r2SCAN+rVV10 gives N1 Nb4 P3 in P6<sub>3</sub>/mmc a ΔH<sub>f</sub> of -1.1 eV atom⁻¹.

r²SCAN predicts that the (1-10) Al4 Be1 Mg1 N8 Si2 surface in P1 (remark: may be polar) has a surface energy of 2.2 J/m².

r²SCAN gives the (121) Bi1 Cs15 O16 P4 Se4 surface in P1 (remark: perhaps lowered by a distortion) a surface energy of 0.2 J/m².

the learned potential PET-OMATPES, at its own relaxed structure and not DFT's predicts that zinc blende GdO has a volume V after geometry optimisation with a machine-learned force field of 19.23 A^3/atom, a formation energy from a machine learning potential at its own optimized geometries of -2.912 eV atom⁻¹ and a ML-potential decomposition energy (negative if stable, all structures relaxed with the same potential) of 201 meV per atom.

r2SCAN+rVV10 gives Mg2 Ni1 P2 in I-42d a ΔH<sub>f</sub> of -0.4 eV atom⁻¹.

r²SCAN predicts that Cs2NaBi in Cmcm has a volume of 51 A^3/atom.

r²SCAN predicts that Cr1 Fe1 La1 Mn1 N4 in Cc has a maximum magnetic moment on an individual atom of 3.13 μ_B, a magnetisation μ<sub>0M</sub> of 0.22 T, a modulus of the electron spin polarization P(E<sub>F</sub>) of 100 % and an energetic preference for ferromagnetism over the lowest-lying alternative ordering of -209 meV per magnetic atom.

r²SCAN predicts that HfTa2W3 in R3m has a net spin moment of 0.0 Bohr magnetons per atom.

r²SCAN predicts that Ag2ZnSiO4 in Pc has a theoretical E<sub>g</sub> of 1.1 eV.

r²SCAN gives Mo1 S4 Zn1 in I-4 a bulk modulus K of 16 GPa.

r²SCAN predicts that the (001) surface of Na4CdOF4 in P42/m has a surface energy of 0.5 J/m².

r2SCAN+U gives Cd1 Ho1 Mn1 O6 Sc1 in F-43m a volume of 11 A^3/atom.

r²SCAN gives Ge1 O3 Zn2 in Pma2 a D<sub>calc</sub> of 5.06 g cm⁻³, a ΔE vs. competing phases of 165 meV per atom and a cohesion energy of 3.96 eV atom⁻¹.

r²SCAN predicts that pseudobrookite Fe<sub>2</sub>TiO<sub>5</sub> has a bulk modulus K of 188 GPa.

r2SCAN+U gives BaVO(H<sub>2</sub>PO<sub>4</sub>)(PO<sub>4</sub>)·H<sub>2</sub>O in P2<sub>1</sub>/c a theoretical E<sub>g</sub> of 2.2 eV.

r2SCAN+U predicts that Cu2 O3 in R-3c has a ΔH<sub>f</sub> of -0.5 eV atom⁻¹.